Computed values

compound & space group & measured & functional & MLIP-predicted bulk modulus (Reuss average) at 300 K [GPa] \\
\hline
Zr$_6$Co$_{16}$As$_7$ (zirconium cobalt arsenide) & Fm-3m, #225 & - & a learned potential, Reuss's bound at 300 K, on a structure that the potential relaxed and DFT didn't & 190.3 \\
K-Na-Bi compound KNa$_2$Bi & Fm-3m, #225 & - & a learned potential, Reuss's bound at 300 K, on a structure that the potential relaxed and DFT didn't & 17.9 \\
Cu-Cd-Zn compound Cu$_4$Cd$_2$Zn & R-3, #148 & - & a learned potential, Reuss's bound at 300 K, on a structure that the potential relaxed and DFT didn't & 96.5 \\
Mg-Cu-Sn compound MgCu$_4$Sn & F-43m, #216 & - & a learned potential, Reuss's bound at 300 K, on a structure that the potential relaxed and DFT didn't & 101.3 \\
ScAl3Se6 & P622 & - & a learned potential, Reuss's bound at 300 K, on a structure that the potential relaxed and DFT didn't & 14.5 \\
Ga$_3$Ni$_8$ZrMg$_3$Ge & Pm-3m, #221 & - & a learned potential, Reuss's bound at 300 K, on a structure that the potential relaxed and DFT didn't & 129.0 \\
phosphorus oxynitride (PON) & I-43m, #217 & PON (cristobalite-type, I-42d): bulk modulus = 59.8 GPa (single crystal, 298 K, fourth-order Birch-Murnaghan fit to 55 GPa, single-crystal X-ray diffraction) & a learned potential, Reuss's bound at 300 K, on a structure that the potential relaxed and DFT didn't & 16.2 \\
MgP$_2$N$_4$ & R-3, #148 & - & a learned potential, Reuss's bound at 300 K, on a structure that the potential relaxed and DFT didn't & 200.0 \\
Cs2PbZnF6 & Fm-3m & - & a learned potential, Reuss's bound at 300 K, on a structure that the potential relaxed and DFT didn't & 59.6 \\
CuNi$_4$O$_5$ (copper nickel oxide) & P-1, #2 & - & a learned potential, Reuss's bound at 300 K, on a structure that the potential relaxed and DFT didn't & 197.1 \\
La$_4$Mo$_6$O$_{19}$ (lanthanum molybdenum oxide) & I23, #197 & - & a learned potential, Reuss's bound at 300 K, on a structure that the potential relaxed and DFT didn't & 123.5 \\
Na-Nd-Ga-Al compound NaNd$_4$Ga$_6$Al$_6$ & Im-3m, #229 & - & a learned potential, Reuss's bound at 300 K, on a structure that the potential relaxed and DFT didn't & 62.0 \\
Sc-Co-Cu compound Sc$_3$Co$_4$Cu & Im-3m, #229 & - & a learned potential, Reuss's bound at 300 K, on a structure that the potential relaxed and DFT didn't & 116.1 \\
osmium disilicide (OsSi$_2$) & Cmce, #64 & - & a learned potential, Reuss's bound at 300 K, on a structure that the potential relaxed and DFT didn't & 212.9 \\
Sc$_2$GaS$_4$ (scandium gallium sulfide) & C2/m, #12 & - & a learned potential, Reuss's bound at 300 K, on a structure that the potential relaxed and DFT didn't & 40.0 \\
titanium sesquioxide (Ti$_2$O$_3$) & R-3c, #167 & bulk modulus = 207.63 GPa (α-Al2O3 type, 296 K, adiabatic, Hill average of single-crystal constants, ultrasonic pulse) & a learned potential, Reuss's bound at 300 K, on a structure that the potential relaxed and DFT didn't & 211.8 \\